GdIn (Pmmm) / r²SCAN / bare Drude plasma energy: 3.86 eV / minimum unscreened plasma energy over polarizations: 2.52 eV / energy of the lowest-lying plasmon: 12.38 eV / fraction of incident sunlight absorbed by an opaque specimen: 45 % / visible transmittance T_vis at a film thickness of 10 nm: 23 % / spectral width of the indefinite-permittivity range: 0.00 eV
ScSn₃ (Cmcm) / r²SCAN / bare Drude plasma energy: 4.70 eV / minimum unscreened plasma energy over polarizations: 3.47 eV / energy of the lowest-lying plasmon: 14.22 eV / −Re(ε)/Im(ε) at a wavelength of 633 nm: 0.41 / fraction of incident sunlight absorbed by an opaque specimen: 31 % / visible transmittance T_vis at a film thickness of 10 nm: 17 %
Sr2Ni4ZnSb3 (P-4m2) / r²SCAN / bare Drude plasma energy: 3.97 eV / minimum unscreened plasma energy over polarizations: 3.29 eV / energy of the lowest-lying plasmon: 13.99 eV / −Re(ε)/Im(ε) at a wavelength of 633 nm: 0.38 / fraction of incident sunlight absorbed by an opaque specimen: 45 % / visible transmittance T_vis at a film thickness of 10 nm: 41 %
Sc2TiPt3 (Immm) / r²SCAN / bare Drude plasma energy: 3.80 eV / minimum unscreened plasma energy over polarizations: 1.87 eV / energy of the lowest-lying plasmon: 12.17 eV / fraction of incident sunlight absorbed by an opaque specimen: 45 % / visible transmittance T_vis at a film thickness of 10 nm: 24 % / spectral width of the indefinite-permittivity range: 0.00 eV
TaFe₂Pd (P4/mmm) / r²SCAN / bare Drude plasma energy: 4.08 eV / energy of the lowest-lying plasmon: 15.22 eV / fraction of incident sunlight absorbed by an opaque specimen: 43 % / visible transmittance T_vis at a film thickness of 10 nm: 11 % / spectral width of the indefinite-permittivity range: 0.00 eV / avg. Im ε_inter for λ from 800 to 2500 nm: 27
Y₅IrAu₂ (Pbam) / r²SCAN / bare Drude plasma energy: 2.19 eV / minimum unscreened plasma energy over polarizations: 1.83 eV / energy of the lowest-lying plasmon: 12.38 eV / −Re(ε)/Im(ε) at a wavelength of 633 nm: 0.16 / fraction of incident sunlight absorbed by an opaque specimen: 46 % / visible transmittance T_vis at a film thickness of 10 nm: 34 %
Ca2Pd4AgGa3 (P-4m2) / r²SCAN / bare Drude plasma energy: 4.59 eV / minimum unscreened plasma energy over polarizations: 4.47 eV / energy of the lowest-lying plasmon: 10.73 eV / −Re(ε)/Im(ε) at a wavelength of 633 nm: 0.87 / fraction of incident sunlight absorbed by an opaque specimen: 31 % / visible transmittance T_vis at a film thickness of 10 nm: 36 %
YSc₃Ag₄ (P4/mmm) / r²SCAN / bare Drude plasma energy: 4.88 eV / minimum unscreened plasma energy over polarizations: 4.46 eV / energy of the lowest-lying plasmon: 11.11 eV / −Re(ε)/Im(ε) at a wavelength of 633 nm: 0.37 / fraction of incident sunlight absorbed by an opaque specimen: 40 % / visible transmittance T_vis at a film thickness of 10 nm: 51 %
HfZrMoPt (F4̄3m) / r²SCAN / bare Drude plasma energy: 3.56 eV / energy of the lowest-lying plasmon: 13.96 eV / −Re(ε)/Im(ε) at a wavelength of 633 nm: 0.07 / fraction of incident sunlight absorbed by an opaque specimen: 40 % / visible transmittance T_vis at a film thickness of 10 nm: 21 % / avg. Im ε_inter for λ from 800 to 2500 nm: 50
YAg₆Ga₂ (P4/mmm) / r²SCAN / bare Drude plasma energy: 5.61 eV / minimum unscreened plasma energy over polarizations: 5.54 eV / energy of the lowest-lying plasmon: 10.51 eV / −Re(ε)/Im(ε) at a wavelength of 633 nm: 1.3 / fraction of incident sunlight absorbed by an opaque specimen: 26 % / visible transmittance T_vis at a film thickness of 10 nm: 39 %
Fe₆GaAl (P4/mmm) / r²SCAN / bare Drude plasma energy: 3.74 eV / minimum unscreened plasma energy over polarizations: 3.61 eV / energy of the lowest-lying plasmon: 18.81 eV / −Re(ε)/Im(ε) at a wavelength of 633 nm: 0.55 / fraction of incident sunlight absorbed by an opaque specimen: 36 % / visible transmittance T_vis at a film thickness of 10 nm: 21 %
Zr₂Pd₃In (P3̄m1) / r²SCAN / bare Drude plasma energy: 2.59 eV / energy of the lowest-lying plasmon: 12.07 eV / −Re(ε)/Im(ε) at a wavelength of 633 nm: 0.06 / fraction of incident sunlight absorbed by an opaque specimen: 46 % / visible transmittance T_vis at a film thickness of 10 nm: 38 % / spectral width of the indefinite-permittivity range: 0.00 eV
rock-salt cadmium(II) telluride (Fm3̄m) / r²SCAN+rVV10 / bare Drude plasma energy: 3.24 eV / energy of the lowest-lying plasmon: 0.90 eV / interband absorption edge: 1.84 eV / photon-energy span of the clear window above the plasmon: 0.94 eV / fraction of incident sunlight absorbed by an opaque specimen: 62 % / visible transmittance T_vis at a film thickness of 10 nm: 35 %
MgNi₆Al₈ (R3̄) / r²SCAN / bare Drude plasma energy: 4.93 eV / minimum unscreened plasma energy over polarizations: 4.36 eV / energy of the lowest-lying plasmon: 16.80 eV / fraction of incident sunlight absorbed by an opaque specimen: 45 % / visible transmittance T_vis at a film thickness of 10 nm: 36 % / spectral width of the indefinite-permittivity range: 0.00 eV
Ca2PtIn6 (P-3m1) / r²SCAN / bare Drude plasma energy: 4.91 eV / minimum unscreened plasma energy over polarizations: 4.70 eV / energy of the lowest-lying plasmon: 11.39 eV / −Re(ε)/Im(ε) at a wavelength of 633 nm: 0.87 / fraction of incident sunlight absorbed by an opaque specimen: 30 % / visible transmittance T_vis at a film thickness of 10 nm: 30 %
CaAg₃O₄ (Pm3̄n) / r²SCAN / bare Drude plasma energy: 2.99 eV / energy of the lowest-lying plasmon: 1.75 eV / photon-energy span of the clear window above the plasmon: 0.23 eV / fraction of incident sunlight absorbed by an opaque specimen: 55 % / visible transmittance T_vis at a film thickness of 10 nm: 66 % / avg. Im ε_inter for λ from 800 to 2500 nm: 12
SrNi₂Sn₂ (P4/nmm) / r²SCAN / bare Drude plasma energy: 4.45 eV / minimum unscreened plasma energy over polarizations: 3.22 eV / energy of the lowest-lying plasmon: 12.59 eV / −Re(ε)/Im(ε) at a wavelength of 633 nm: 0.63 / fraction of incident sunlight absorbed by an opaque specimen: 39 % / visible transmittance T_vis at a film thickness of 10 nm: 44 %
LaAu₁₂Al₆ (R3̄m) / r²SCAN / bare Drude plasma energy: 4.65 eV / minimum unscreened plasma energy over polarizations: 4.35 eV / energy of the lowest-lying plasmon: 10.39 eV / −Re(ε)/Im(ε) at a wavelength of 633 nm: 0.96 / fraction of incident sunlight absorbed by an opaque specimen: 24 % / visible transmittance T_vis at a film thickness of 10 nm: 23 %
Pt₂PdAl (Fmmm) / r²SCAN / bare Drude plasma energy: 4.64 eV / minimum unscreened plasma energy over polarizations: 4.36 eV / energy of the lowest-lying plasmon: 17.73 eV / fraction of incident sunlight absorbed by an opaque specimen: 38 % / visible transmittance T_vis at a film thickness of 10 nm: 15 % / spectral width of the indefinite-permittivity range: 0.00 eV
ScAg2Au (Pmmn) / r²SCAN / bare Drude plasma energy: 4.25 eV / minimum unscreened plasma energy over polarizations: 3.53 eV / energy of the lowest-lying plasmon: 10.25 eV / −Re(ε)/Im(ε) at a wavelength of 633 nm: 0.00 / fraction of incident sunlight absorbed by an opaque specimen: 43 % / visible transmittance T_vis at a film thickness of 10 nm: 30 %
La₂AuZn₄Ge₃ (P4̄m2) / r²SCAN / bare Drude plasma energy: 3.46 eV / minimum unscreened plasma energy over polarizations: 1.38 eV / energy of the lowest-lying plasmon: 13.29 eV / fraction of incident sunlight absorbed by an opaque specimen: 43 % / visible transmittance T_vis at a film thickness of 10 nm: 19 % / spectral width of the indefinite-permittivity range: 0.00 eV
Y2Au4In3 (P-3m1) / r²SCAN / bare Drude plasma energy: 4.68 eV / energy of the lowest-lying plasmon: 11.76 eV / −Re(ε)/Im(ε) at a wavelength of 633 nm: 1.0 / fraction of incident sunlight absorbed by an opaque specimen: 27 % / visible transmittance T_vis at a film thickness of 10 nm: 26 % / spectral width of the indefinite-permittivity range: 0.00 eV
CaLa2Pt4Ge3 (P-4m2) / r²SCAN / bare Drude plasma energy: 3.63 eV / minimum unscreened plasma energy over polarizations: 3.17 eV / energy of the lowest-lying plasmon: 13.41 eV / fraction of incident sunlight absorbed by an opaque specimen: 48 % / visible transmittance T_vis at a film thickness of 10 nm: 39 % / spectral width of the indefinite-permittivity range: 0.00 eV
SrGa₂Al₄ (Cmmm) / r²SCAN / bare Drude plasma energy: 6.36 eV / minimum unscreened plasma energy over polarizations: 5.29 eV / energy of the lowest-lying plasmon: 13.64 eV / −Re(ε)/Im(ε) at a wavelength of 633 nm: 0.22 / fraction of incident sunlight absorbed by an opaque specimen: 29 % / visible transmittance T_vis at a film thickness of 10 nm: 12 %
ZrNi4Al3 (R-3m) / r²SCAN / bare Drude plasma energy: 4.66 eV / minimum unscreened plasma energy over polarizations: 4.31 eV / energy of the lowest-lying plasmon: 17.17 eV / −Re(ε)/Im(ε) at a wavelength of 633 nm: 0.18 / fraction of incident sunlight absorbed by an opaque specimen: 38 % / visible transmittance T_vis at a film thickness of 10 nm: 32 %
RhPtSb (F4̄3m) / r²SCAN / bare Drude plasma energy: 5.22 eV / energy of the lowest-lying plasmon: 17.88 eV / −Re(ε)/Im(ε) at a wavelength of 633 nm: 0.43 / fraction of incident sunlight absorbed by an opaque specimen: 43 % / visible transmittance T_vis at a film thickness of 10 nm: 39 % / avg. Im ε_inter for λ from 800 to 2500 nm: 28
TiTa₆Rh (Amm2) / r²SCAN / bare Drude plasma energy: 5.85 eV / minimum unscreened plasma energy over polarizations: 5.68 eV / energy of the lowest-lying plasmon: 21.59 eV / −Re(ε)/Im(ε) at a wavelength of 633 nm: 0.27 / fraction of incident sunlight absorbed by an opaque specimen: 35 % / visible transmittance T_vis at a film thickness of 10 nm: 21 %
CaCu2Ga2 (I4/mmm) / r²SCAN / bare Drude plasma energy: 6.60 eV / minimum unscreened plasma energy over polarizations: 6.46 eV / energy of the lowest-lying plasmon: 13.42 eV / −Re(ε)/Im(ε) at a wavelength of 633 nm: 0.81 / fraction of incident sunlight absorbed by an opaque specimen: 28 % / visible transmittance T_vis at a film thickness of 10 nm: 35 %
AgZn₂Al (Pmm2) / r²SCAN / bare Drude plasma energy: 7.26 eV / minimum unscreened plasma energy over polarizations: 6.71 eV / energy of the lowest-lying plasmon: 12.07 eV / −Re(ε)/Im(ε) at a wavelength of 633 nm: 0.81 / fraction of incident sunlight absorbed by an opaque specimen: 21 % / visible transmittance T_vis at a film thickness of 10 nm: 11 %
TiCuGeAs (P4/nmm) / r²SCAN / bare Drude plasma energy: 2.86 eV / minimum unscreened plasma energy over polarizations: 1.80 eV / energy of the lowest-lying plasmon: 18.69 eV / fraction of incident sunlight absorbed by an opaque specimen: 45 % / visible transmittance T_vis at a film thickness of 10 nm: 21 % / spectral width of the indefinite-permittivity range: 0.00 eV
Mg₂Ni₂Al (Immm) / r²SCAN / bare Drude plasma energy: 5.96 eV / minimum unscreened plasma energy over polarizations: 4.57 eV / energy of the lowest-lying plasmon: 14.72 eV / −Re(ε)/Im(ε) at a wavelength of 633 nm: 0.30 / fraction of incident sunlight absorbed by an opaque specimen: 36 % / visible transmittance T_vis at a film thickness of 10 nm: 31 %
RhCu2Au (P4/mmm) / r²SCAN / bare Drude plasma energy: 4.89 eV / minimum unscreened plasma energy over polarizations: 4.18 eV / −Re(ε)/Im(ε) at a wavelength of 633 nm: 0.51 / fraction of incident sunlight absorbed by an opaque specimen: 30 % / visible transmittance T_vis at a film thickness of 10 nm: 21 % / spectral width of the indefinite-permittivity range: 0.00 eV